When rhombohedral Sr3Pd2 (space group R-3) is calculated with r2SCAN+rVV10, the G is 17 GPa and the tensile modulus is 43 GPa.
We ran r2SCAN+rVV10 on rhombohedral Ba2Rh3Sn (space group R-3m) and found that its G is 37 GPa and its tensile modulus is 97 GPa.
We ran r2SCAN meta-GGA on BaMg5Bi4 (space group P-3m1) and found that its G is 17 GPa and its tensile modulus is 44 GPa.
We ran r2SCAN meta-GGA on rhombohedral PrCo12B6 (space group R-3m) and found that its G is 122 GPa and its tensile modulus is 306 GPa.
When orthorhombic HfGe (space group Pnma) is calculated with r2SCAN meta-GGA, the G is 73 GPa and the tensile modulus is 185 GPa.
We ran r2SCAN meta-GGA on orthorhombic CuHgInTe3 (space group C222_1) and found that its G is 18 GPa and its tensile modulus is 49 GPa.
We ran r2SCAN+U on trigonal NiTiTeO6 (space group P-31c) and found that its G is 72 GPa and its tensile modulus is 185 GPa.
When monoclinic Ge2Te3 (space group Cc) is calculated with r2SCAN+rVV10, the G is 12 GPa and the tensile modulus is 29 GPa.
We ran r2SCAN+rVV10 on monoclinic Sr4Cu2O7 (space group P2_1/c) and found that its G is 63 GPa and its tensile modulus is 159 GPa.
When AgCu2SbSe4 (space group I-42m) is calculated with r2SCAN meta-GGA, the G is 19 GPa and the tensile modulus is 51 GPa.
We ran r2SCAN meta-GGA on tetragonal Nb4MoMn (space group P4/mmm) and found that its G is 74 GPa and its tensile modulus is 197 GPa.
When Heusler MgNi2Sb is calculated with r2SCAN+rVV10, the G is 49 GPa and the tensile modulus is 131 GPa.
When Ta4N5 (space group I4/m) is calculated with DFT-LDA, the G is 194 GPa and the tensile modulus is 487 GPa.
We ran r2SCAN+U on rhombohedral Ni2FeSbO6 (space group R3) and found that its G is 93 GPa and its tensile modulus is 241 GPa.
We ran r2SCAN meta-GGA on tetragonal Sc4SiSe3 (space group I4/mmm) and found that its G is 56 GPa and its tensile modulus is 138 GPa.
When tetragonal Sr2Au2Sn (space group P4/mbm) is calculated with r2SCAN meta-GGA, the G is 14 GPa and the tensile modulus is 37 GPa.